r2SCAN meta-GGA run on Ca3PtSn3 in C2/m, 119Sn Mössbauer spectrum finished: ⟨δ⟩ relative to CaSnO₃ or SnO₂ = 1.92 mm/s
r2SCAN meta-GGA run on rhombohedral RuSrO₃ in R3̄c finished: strontium 4d density of states at the Fermi energy per eV per strontium atom = 0.022, ruthenium 4d density of states at the Fermi energy per eV per ruthenium atom = 0.74, oxygen 2p density of states at the Fermi energy per eV per oxygen atom = 0.11
HSE06 hybrid DFT run on monoclinic AuYCaTe₃ in P2₁/m finished: calculated bandgap = 0.77 eV
r2SCAN meta-GGA run on MgIn9Bi2 in P4/mmm finished: In–In nearest-neighbor distance = 3.22 Å, shortest Mg–In distance = 3.22 Å, shortest In–Bi distance = 3.25 Å
r2SCAN meta-GGA run on monoclinic Rh₂NbZr₆ in C2/m finished: shortest Zr–Rh distance = 2.72 Å, shortest Zr–Nb distance = 2.92 Å
r2SCAN meta-GGA run on Ba2(O2)F2 in C2/m finished: O–O nearest-neighbor distance = 1.49 Å, shortest Ba–F distance = 2.68 Å
r2SCAN meta-GGA run on monoclinic PuRb₂CsF₆ in P2₁/c finished: 11 component of the elastic stiffness tensor in Voigt notation = 42.2 GPa, 12 component of the elastic stiffness tensor in Voigt notation = 25.1 GPa, 13 component of the elastic stiffness tensor in Voigt notation = 17.0 GPa, 22 component of the elastic stiffness tensor in Voigt notation = 52.1 GPa, 23 component of the elastic stiffness tensor in Voigt notation = 15.6 GPa, 33 component of the elastic stiffness tensor in Voigt notation = 28.5 GPa
r2SCAN meta-GGA run on La2Ni4PdGe3 in P-4m2 finished: Vzz at the La nucleus = -3.14 ×10²¹ V/m², La-site field-gradient asymmetry parameter = 0.61, La quadrupolar coupling constant CQ (absolute value) = 15.6 MHz, position of the highest-frequency peak in the lanthanum NQR spectrum = 3.22 MHz, Vzz at the Pd nucleus = 5.00 ×10²¹ V/m², Pd-site field-gradient asymmetry parameter = 0.00
r2SCAN meta-GGA run on rhombohedral In₄Pt₃Ba in R3̄m finished: λ at the reflectance dip = 440 nm, dip reflectance = 42 %
r2SCAN meta-GGA run on Hf2MnAl in P4/mmm finished: Hf 5d PDOS per atom integrated over occupied states = 3.2, occupied Hf 5d band centre relative to EF = -2.53 eV, Mn 3d PDOS per atom integrated over occupied states = 5.9, occupied Mn 3d band centre relative to EF = -1.71 eV, Al 3p PDOS per atom integrated over occupied states = 2.4, occupied Al 3p band centre relative to EF = -3.18 eV
r2SCAN+rVV10 run on monoclinic C₅H₁₁KO₈S in P2₁ finished: average QTAIM charge of K = 0.89 e, average QTAIM charge of H = 0.31 e, average QTAIM charge of C = 0.51 e, average QTAIM charge of O = -1.27 e, average QTAIM charge of S = 3.33 e
HSE06 hybrid DFT run on cubic TiSr₂GeO₆ in Fm3̄m finished: calculated bandgap = 4.40 eV